We ran r²SCAN+rVV10 on the reaction Si-O + HCl → Si-Cl + H-O of one molecule with one Si-O bond in amorphous-phase Zn2SiO4 (at one 1.63 Å bond picked as typical, with the attacked Si bonded to 4 O, and the leaving O to 1 Si and 2 Zn at angles of 122° and 129° to the bond, before the molecule comes) (remark: a learned potential made the glass) and found that its Bader charge on the attacked Si atom is 3.22 e and its Bader charge q(O) of the leaving atom is -1.48 e.
When the reaction Si-O + NH3 → Si-NH2 + H-O of one molecule with one Si-O bond in low-density amorphous SiO2 (at one 1.63 Å bond picked for a low transition state, with the attacked Si bonded to 4 O, and the leaving O to 2 Si at an angle of 125° to the bond, at the transition state) is calculated with r²SCAN+rVV10 (remark: the glass is a bond-switching model), the Bader charge on the attacked Si atom is 3.21 e, the Bader charge q(O) of the leaving atom is -1.54 e, the atoms-in-molecules (AIM) net charge of the molecule's nitrogen is -1.52 e and the Bader charge of the transferred hydrogen is 0.59 e.
When the reaction Si-N + HBr → Si-Br + H-N of one molecule with one Si-N bond in amorphous-phase Si4O5N2 (at one 1.73 Å bond picked as typical, with the attacked Si bonded to 2 O and 2 N, and the leaving N to 3 Si at angles of 107° and 129° to the bond, with the molecule beside it, before it reacts) is calculated with r²SCAN+rVV10 (remark: a learned potential made the glass), the Bader charge on the attacked Si atom is 3.18 e, the Bader charge q(N) of the leaving atom is -2.31 e, the atoms-in-molecules (AIM) net charge of the molecule's bromine is -0.20 e and the Bader charge of the transferred hydrogen is 0.22 e.
We ran r²SCAN+rVV10 on the reaction Si-N + H2S → Si-SH + H-N of one molecule with one Si-N bond in amorphous-phase Si2N2O (at one 1.73 Å bond picked as typical, with the attacked Si bonded to 1 O and 3 N, and the leaving N to 3 Si at angles of 108° and 111° to the bond, in the product) (remark: a learned potential made the glass; the attacked bond doesn't fully break) and found that its Bader charge on the attacked Si atom is 3.07 e, its Bader charge q(N) of the leaving atom is -1.99 e, its atoms-in-molecules (AIM) net charge of the molecule's sulfur is -0.60 e and its Bader charge of the transferred hydrogen is 0.45 e.
We ran r²SCAN+rVV10 on the reaction Si-O + NH3 → Si-NH2 + H-O of one molecule with one Si-O bond in SiOₓ (amorphous, x = 1.5, cell formula Si44O66) (at one 1.64 Å bond picked for a low transition state, with the attacked Si bonded to 3 O and 1 Si, and the leaving O to 2 Si at an angle of 141° to the bond, at the transition state) (remark: the glass is a bond-switching model) and found that its Bader charge on the attacked Si atom is 2.27 e, its Bader charge q(O) of the leaving atom is -1.52 e, its atoms-in-molecules (AIM) net charge of the molecule's nitrogen is -1.54 e and its Bader charge of the transferred hydrogen is 0.58 e.
When the reaction Si-O + H2S → Si-SH + H-O of one molecule with one Si-O bond in a-SiOCN containing 11 at.% H (Si40O40N18C10H14 cell) (at one 1.63 Å bond picked for a low transition state, with the attacked Si bonded to 4 O, and the leaving O to 2 Si at an angle of 144° to the bond, in the product) is calculated with r²SCAN+rVV10 (remark: the glass is a bond-switching model), the Bader charge on the attacked Si atom is 3.13 e, the Bader charge q(O) of the leaving atom is -1.46 e, the atoms-in-molecules (AIM) net charge of the molecule's sulfur is -0.69 e and the Bader charge of the transferred hydrogen is 0.63 e.
We ran r²SCAN+rVV10 on the reaction Si-H + HCl → Si-Cl + H2 of one molecule with one Si-H bond in a-Si:H (10% H, H12Si108 cell) (at one 1.5 Å bond picked for a low product, with the attacked Si bonded to 1 H and 3 Si, and the leaving H to 1 Si, before the molecule comes) (remark: a learned potential made the glass) and found that its Bader charge on the attacked Si atom is 0.71 e and its Bader charge q(H) of the leaving atom is -0.63 e.
We ran r²SCAN+rVV10 on the reaction Si-Si + HCl → Si-Cl + H-Si of one molecule with one Si-Si bond in SiOₓ (amorphous, x = 1.75, cell formula Si40O70) (at one 2.35 Å bond picked for a low transition state, with the attacked Si bonded to 3 O and 1 Si, and the leaving Si to 3 O and 1 Si at angles of 105°, 112° and 116° to the bond, at the transition state) (remark: the glass is a bond-switching model; other bonds change too) and found that its Bader charge on the attacked Si atom is 3.11 e, its Bader charge q(Si) of the leaving atom is 2.99 e, its atoms-in-molecules (AIM) net charge of the molecule's chlorine is -0.60 e and its Bader charge of the transferred hydrogen is -0.66 e.
We ran r²SCAN+rVV10 on the reaction Si-O + HBr → Si-Br + H-O of one molecule with one Si-O bond in amorphous-phase La2Si2O7 (at one 1.66 Å bond picked as typical, with the attacked Si bonded to 4 O, and the leaving O to 2 Si at an angle of 118° to the bond, in the product) (remark: a learned potential made the glass; other bonds change too) and found that its Bader charge on the attacked Si atom is 3.09 e, its Bader charge q(O) of the leaving atom is -1.49 e, its atoms-in-molecules (AIM) net charge of the molecule's bromine is -0.71 e and its Bader charge of the transferred hydrogen is 0.67 e.